{"compound": "NV⁻ center in 3C-SiC with 3.6% ¹³C and 0.5% ²⁹Si", "method": "r²SCAN hyperfine tensors", "nuclear memories per centre": 0.548}